According to r2SCAN+rVV10, Cs2NiRh2Se4 (#69) has a net magnetization of 0.00 μB/atom.
According to r2SCAN+U, Na2MgCoF7 (Imma) has a net magnetization of 0.00 μB/atom.
At the DFT (r2SCAN) level, CaCe2S2F4 (#139) shows a net magnetization of 0.22 μB/atom.
According to r2SCAN+rVV10, Cs2U2NpSe6 (C2/m) has a net magnetization of 0.82 μB/atom.